{"compound": "ordered In0.5Al0.5P", "space_group": "P-4m2, No. 115", "system": "Cr_i center", "method": "r2SCAN", "d_min(Cr–P), q = +2 [angstrom]": 2.38}